Calculated properties

r2SCAN run on orthorhombic AgAl3Sr (Cmcm) finished: elastic constant (C11) = 69.7 GPa, elastic constant (C12) = 70.4 GPa, elastic constant (C13) = 49.7 GPa, elastic constant (C22) = 83.6 GPa, elastic constant (C23) = 38.8 GPa, elastic constant (C33) = 102 GPa
r2SCAN+U run on orthorhombic DyMn2O5 (Pbam) finished: electrons per atom (filled shells, Dy 5d) = 1.2, band centre from the valence band top (filled shells, Dy 5d) = -3.68 eV, electrons per atom (filled shells, Mn 3d) = 4.8, band centre from the valence band top (filled shells, Mn 3d) = -3.85 eV, electrons per atom (filled shells, O 2p) = 5.0, band centre from the valence band top (filled shells, O 2p) = -3.20 eV
r2SCAN run on hexagonal Fe3Ge2SiTi3 (P-62m) finished: energy of formation = -0.57 eV per atom
r2SCAN run on orthorhombic AlAs2LiNa2 (Cmce) finished: nearest neighbours (Al–As) = 2.49 Å, nearest neighbours (Li–As) = 2.59 Å, nearest neighbours (Na–As) = 3.01 Å
r2SCAN run on monoclinic Pd8Pt2Te (C2/m) finished: interband ε2 (3 eV) = 10, interband ε2 (5 eV) = 5.0
r2SCAN+rVV10 run on monoclinic Li2Se4SrTh (P2/m) finished: energy of formation = -1.84 eV per atom
r2SCAN run on orthorhombic AlBa6Zn2 (Immm) finished: states at the Fermi level per eV per atom of its element (Ba 5d) = 0.76, states at the Fermi level per eV per atom of its element (Zn 3d) = 0.005, states at the Fermi level per eV per atom of its element (Al 3p) = 1.15
r2SCAN+rVV10 run on Sr3InO (C2/m) finished: plasma frequency = 2.39 eV, rms Fermi velocity = 4.15 ×10⁵ m/s, resistivity times mean free path = 39.1 ×10⁻¹⁶ Ω m², lowest plasma frequency = 1.63 eV, highest plasma frequency = 3.15 eV, resistivity times mean free path along best axis = 25.5 ×10⁻¹⁶ Ω m²
r2SCAN shifted to the HSE06 gap run on rhombohedral potassium niobium oxide finished: onset of direct absorption at 1 per μm = 4.63 eV, theoretical onset above band gap = 0.95 eV, onset of direct absorption at 10 per μm = 4.70 eV, direct absorption at 589 nm = 0.00 per μm, efficiency of an ideal solar cell 0.5 μm thick by direct absorption = 0.0 %
r2SCAN+U+rVV10 shifted to the HSE06 gap run on K3AgMn2Br8 (P-3m1) finished: onset of direct absorption at 1 per μm = 4.29 eV, theoretical onset above band gap = 0.62 eV, onset of direct absorption at 10 per μm = 5.00 eV, direct absorption at 589 nm = 0.00 per μm, efficiency of an ideal solar cell 0.5 μm thick by direct absorption = 0.0 %
r2SCAN run on hexagonal CGeHf2 (P6_3/mmc) finished: energy of formation = -0.89 eV per atom
r2SCAN run on triclinic AsNaO6U (P-1) finished: electrons per atom (filled shells, As 4p) = 1.1, band centre from the valence band top (filled shells, As 4p) = -4.67 eV, electrons per atom (filled shells, O 2p) = 4.7, band centre from the valence band top (filled shells, O 2p) = -2.27 eV
HSE06 run on triclinic AsF6HK2 (P1) finished: theoretical band gap = 6.49 eV
r2SCAN run on Ba2Sb2O5 (P21/c) finished: energy above hull = 52 meV/atom, cohesive energy = 4.82 eV/atom, density = 6.12 g/cm³, formation energy with spin-orbit coupling = -2.217 eV/atom
r2SCAN+rVV10 run on monoclinic AsTe2Y3 (C2/m) finished: absorption of a small sphere in water (400 to 700 nm) = 12 μm²/μm³, absorption of a small sphere in water (700 to 1350 nm) = 19 μm²/μm³
r2SCAN+rVV10 run on orthorhombic Pt3Rb2S4 (Fmmm) finished: theoretical least direct gap = 1.70 eV, theoretical band gap with spin-orbit coupling = 1.53 eV